When a free-standing 0.86 nm diameter [110] nanowire of NiAl (Pm-3m) (20 atoms per repeat, as Al10Ni10) is calculated with RPBE on rescaled r2SCAN geometries (remark: this method missed its lab check on elements' work functions), the work function is 4.24 eV.